Simulation summary

r2SCAN meta-GGA predicts that interstitial fluorine at the Σ = 5 (310)[001] symmetrical tilt grain boundary in fluorite-type CoSi<sub>2</sub> (1 solute atom per 0.89 nm²) (remark: not checked against measurements) has a segregation energy for the energetically preferred site, interstitial solute in bulk CoSi<sub>2</sub> as reference (negative = stable segregation) of -2.69 eV.